Computed values

| Formula | Case | Theory | Remark | Hafnium 4f7/2 core-electron binding energy shift (ΔCEBE) from the same level in the substrate [eV] |
|---|---|---|---|---|
| hydroxylated monoclinic HfO$_2$($\bar{1}$11) surface (2.3 terminal OH/nm², 2.3 bridging OH/nm²) | surface Hf atom (bonded to 5 O, and to O of the adsorbate; 1.5 Å below the adsorbate-free surface's top heavy atom) beside intact adsorbed HCHO, areal coverage of 0.76 per square nanometer | HSE06 ΔSCF on r²SCAN+rVV10 geometries | its lab check passed, but had no case like this; a bond of the surface opens; less sure for a transition metal in a compound | -0.09 |